DFT results

Within r2SCAN, scheelite-type BaWO4 [I41/a] is found to have a density of 6.332 g/cm³, an average distance from each atom to its closest neighbor of 1.944 Å, a cell parameter a of 5.644 Å, a c of 12.68 Å and a mean interatomic distance between barium and its 8 nearest neighbouring atoms of 2.768 Å. In the lab, it shows a density of 6.4 g/cm³ (tetragonal) and a = 5.63, c = 12.73 Å (H0_4 type).
Within PBEsol, KAu2SbSe4 [I-42m] is found to have a density of 6.827 g/cm³, an average distance from each atom to its closest neighbor of 2.690 Å, a cell parameter a of 7.138 Å, a c of 8.312 Å and an average Au-site bond length (4 nearest neighbors) of 2.591 Å.
Within r2SCAN, Ga2Al2P3N [P3m1] is found to have a density of 3.459 g/cm³, an average distance from each atom to its closest neighbor of 2.190 Å, a cell parameter a of 3.707 Å, a c of 12.12 Å and an average N-site bond length (4 nearest neighbors) of 2.124 Å.
Ba4Si2Se3S5 [P1] was studied in r2SCAN, where its density equals 4.165 g/cm³, its average distance from each atom to its closest neighbor equals 2.454 Å, its cell parameter a equals 6.674 Å, its unit-cell parameter b equals 6.985 Å, its c equals 9.082 Å and its average distance from Se to the nearest atom equals 2.264 Å.
intermetallic Au2NaAg5 [Cmmm] was studied in PBEsol, where its density equals 11.62 g/cm³, its average distance from each atom to its closest neighbor equals 2.869 Å, its cell parameter a equals 5.771 Å, its unit-cell parameter b equals 8.185 Å, its c equals 5.785 Å and its mean interatomic distance between silver and its 12 nearest neighbouring atoms equals 2.889 Å.
the lanthanum silver silicide LaAg3Si2 [Cmmm] was studied in r2SCAN, where its density equals 7.406 g/cm³, its average distance from each atom to its closest neighbor equals 2.776 Å, its c equals 4.390 Å and its average Si-site bond length (8 nearest neighbors) equals 2.723 Å.
Within r²SCAN+D3(BJ), BaS2O6 [R3] is found to have a density of 2.826 g/cm³, an average distance from each atom to its closest neighbor of 1.598 Å, a cell parameter a of 6.205 Å and an average Ba-site bond length (6 nearest neighbors) of 2.713 Å.
intermetallic Pt2Zn2Sn [P-3m1] was studied in r2SCAN, where its density equals 12.00 g/cm³, its average distance from each atom to its closest neighbor equals 2.537 Å, its cell parameter a equals 4.393 Å, its c equals 5.295 Å and its average Sn-site bond length (6 nearest neighbors) equals 2.680 Å.
the cesium rubidium gold oxide CsRbAu2O4 [Amm2] was studied in r2SCAN, where its density equals 6.017 g/cm³, its average distance from each atom to its closest neighbor equals 2.229 Å, its cell parameter a equals 6.046 Å, its unit-cell parameter b equals 4.957 Å, its c equals 12.46 Å and its mean interatomic distance between rubidium and its 6 nearest neighbouring atoms equals 3.030 Å.
Within r2SCAN, Au2GeSTe2 [P3m1] is found to have a density of 9.334 g/cm³, an average distance from each atom to its closest neighbor of 2.785 Å, a cell parameter a of 3.998 Å, a c of 9.687 Å and an average Au-site bond length (6 nearest neighbors) of 2.829 Å.
Pb3HgSe2Te2 [R-3m] was studied in HSE06, where its density equals 8.497 g/cm³, its average distance from each atom to its closest neighbor equals 3.084 Å, its cell parameter a equals 4.419 Å, its c equals 42.83 Å and its average Hg-site bond length (6 nearest neighbors) equals 2.953 Å.
Within HSE06, MgZnO2 [I-42d] is found to have a density of 4.254 g/cm³, an average distance from each atom to its closest neighbor of 1.971 Å, a cell parameter a of 4.551 Å, a c of 9.172 Å and a mean interatomic distance between zinc and its 4 nearest neighbouring atoms of 1.985 Å.
Within r2SCAN, Tl3H2F [I4/mmm] is found to have a density of 7.902 g/cm³, an average distance from each atom to its closest neighbor of 2.337 Å, a cell parameter a of 3.695 Å and an average Tl-site bond length (6 nearest neighbors) of 2.821 Å.
Within r2SCAN, the silver gallium aluminum sulfide Ag2GaAlS4 [I-4] is found to have a density of 4.281 g/cm³, an average distance from each atom to its closest neighbor of 2.339 Å, a cell parameter a of 5.745 Å, a c of 10.36 Å and an average S-site bond length (2 nearest neighbors) of 2.273 Å.
HgZn3OTe3 [R3m] was studied in r2SCAN, where its density equals 6.414 g/cm³, its average distance from each atom to its closest neighbor equals 2.426 Å, its cell parameter a equals 4.186 Å, its c equals 40.71 Å and its average O-site bond length (4 nearest neighbors) equals 2.309 Å.
Within r2SCAN, Fr2Rb2Ag4Te3Se [Cm] is found to have a density of 5.881 g/cm³, an average distance from each atom to its closest neighbor of 3.071 Å, a cell parameter a of 23.12 Å, a unit-cell parameter b of 4.778 Å, a c of 8.267 Å and an angle β between the conventional lattice vectors a and c of 110.9 deg.
Within r2SCAN, TaRh2 [Cmcm] is found to have a density of 14.21 g/cm³, an average distance from each atom to its closest neighbor of 2.641 Å, a cell parameter a of 8.414 Å, a unit-cell parameter b of 4.826 Å, a c of 4.454 Å and an average Rh-site bond length (12 nearest neighbors) of 2.767 Å.
the titanium niobium nitride TiNb5N3 [Cm] was studied in r2SCAN, where its density equals 7.728 g/cm³, its average distance from each atom to its closest neighbor equals 2.131 Å, its cell parameter a equals 5.254 Å, its unit-cell parameter b equals 9.191 Å, its c equals 4.935 Å and its angle β between the conventional lattice vectors a and c equals 91.15 deg.
CuO [P3m1] was studied in r2SCAN (remark: doubtful: a missing or small moment may come from starting with too little spin, or none), where its density equals 5.949 g/cm³, its average distance from each atom to its closest neighbor equals 1.912 Å, its cell parameter a equals 3.111 Å and its average Cu-site bond length (4 nearest neighbors) equals 1.934 Å. Experimentally, CuO (C2/c) has a density of 6.48 g/cm³.
Within r2SCAN, the yttrium silicide Y2Si [R-3m] is found to have a density of 3.775 g/cm³, an average distance from each atom to its closest neighbor of 2.844 Å, a cell parameter a of 4.122 Å, a c of 18.46 Å and an average Si-site bond length (6 nearest neighbors) of 2.844 Å.
Within HSE06, Sr6SnGeNF [F-43m] is found to have a density of 4.492 g/cm³, an average distance from each atom to its closest neighbor of 2.752 Å, a cell parameter a of 10.35 Å and an average Ge-site bond length (12 nearest neighbors) of 3.661 Å.
Mg3Hf3Cu3ZnIn2 [Imm2] was studied in PBEsol, where its density equals 8.631 g/cm³, its average distance from each atom to its closest neighbor equals 2.772 Å, its cell parameter a equals 4.623 Å, its unit-cell parameter b equals 13.86 Å, its c equals 6.570 Å and its mean interatomic distance between zinc and its 8 nearest neighbouring atoms equals 2.754 Å.
Within r2SCAN, intermetallic HfTiPdCu [P4mm] is found to have a density of 10.22 g/cm³, an average distance from each atom to its closest neighbor of 2.693 Å, a cell parameter a of 3.231 Å, a c of 6.168 Å and an average Pd-site bond length (14 nearest neighbors) of 2.895 Å.
the cerium phosphide Ce3P4 [R-3m] was studied in PBEsol, where its density equals 5.717 g/cm³, its average distance from each atom to its closest neighbor equals 2.766 Å, its cell parameter a equals 4.542 Å, its c equals 26.54 Å and its average distance from the Ce site to the atoms in its nearest-neighbour shell equals 2.862 Å.
Within r2SCAN, intermetallic NbRh2 [Cmcm] is found to have a density of 11.03 g/cm³, an average distance from each atom to its closest neighbor of 2.701 Å, a cell parameter a of 2.887 Å, a unit-cell parameter b of 14.14 Å, a c of 4.409 Å and an average Nb-site bond length (12 nearest neighbors) of 2.769 Å.
Within r2SCAN, intermetallic AgCu [I4_1/amd] is found to have a density of 9.861 g/cm³, an average distance from each atom to its closest neighbor of 2.707 Å, a cell parameter a of 3.828 Å, a c of 7.878 Å and an average Ag-site bond length (12 nearest neighbors) of 2.733 Å. In experiments on AgCu (amorphous), the density is 9.75 g/cm³ (metallic glass).
the vanadium zirconium titanium nitride VZr2TiN4 [Cmmm] was studied in r2SCAN (remark: doubtful), where its density equals 6.389 g/cm³, its average distance from each atom to its closest neighbor equals 2.200 Å, its cell parameter a equals 6.269 Å, its unit-cell parameter b equals 8.829 Å, its c equals 3.167 Å and its average V-site bond length (6 nearest neighbors) equals 2.247 Å.
the lutetium indium fluoride LuInF4 [C2/c] was studied in r2SCAN, where its density equals 5.701 g/cm³, its average distance from each atom to its closest neighbor equals 2.176 Å, its cell parameter a equals 13.57 Å, its unit-cell parameter b equals 5.441 Å, its c equals 6.016 Å and its angle β between the conventional lattice vectors a and c equals 106.4 deg.
Within HSE06, SrGeF6 [Fm-3m] is found to have a density of 3.039 g/cm³, an average distance from each atom to its closest neighbor of 1.877 Å, a cell parameter a of 8.432 Å and an average Ge-site bond length (6 nearest neighbors) of 1.800 Å.
Cd3Hg3Se2TeS3 [Cm] was studied in r2SCAN, where its density equals 6.446 g/cm³, its average distance from each atom to its closest neighbor equals 2.593 Å, its cell parameter a equals 15.92 Å, its unit-cell parameter b equals 4.324 Å, its c equals 10.26 Å and its angle β between the conventional lattice vectors a and c equals 105.6 deg.
Al4NP2As [P-4m2] was studied in r2SCAN, where its density equals 3.003 g/cm³, its average distance from each atom to its closest neighbor equals 2.232 Å, its cell parameter a equals 3.734 Å, its c equals 10.27 Å and its average Al-site bond length (4 nearest neighbors) equals 2.277 Å.
the cadmium tantalum oxide CdTa2O6 [Imm2] was studied in r2SCAN, where its density equals 8.196 g/cm³, its average distance from each atom to its closest neighbor equals 1.980 Å, its cell parameter a equals 5.599 Å, its unit-cell parameter b equals 7.662 Å, its c equals 5.387 Å and its average Cd-site bond length (5 nearest neighbors) equals 2.300 Å.